- Li2NpMo2O10 [P-1, #2]: r2SCAN+U 6d orbital population per Np atom (occupied states) 1.6, occupied Np 6d band centre relative to the VBM -3.34 eV, 5f orbital population per Np atom (occupied states) 3.7, occupied Np 5f band centre relative to the VBM -1.38 eV, 4d orbital population per Mo atom (occupied states) 3.3, occupied Mo 4d band centre relative to the VBM -3.79 eV